Calculated properties

Task: estimate the optB88-vdW result for HfScAu$_{8}$Zn$_{2}$ intermetallic in P-1, triclinic (remark: doubtful: it includes the strain energy of another functional's geometry).
Answer: mixing energy relative to HfAu$_{4}$Zn and ScAu$_{4}$Zn in the C2/m structure -3.298 meV per atom